Task: estimate the r2SCAN meta-GGA result for an unsupported 0.75-nm-thick nanosheet with (101) faces, made of tetragonal Al2Cu in I4/mcm (12 atomic layers thick, terminated on each side by Al 0.34 Å above the next Cu plane before relaxation, ordered top-side N adsorption at 4.3×10¹⁴ atoms/cm²) (remark: partly reconstructed from the ideal cut).
Answer: vertical distance of nitrogen above the slab's uppermost atom -0.40 Å, shortest N(ads)–Al interatomic distance 1.82 Å and shortest N(ads)–Cu interatomic distance 2.12 Å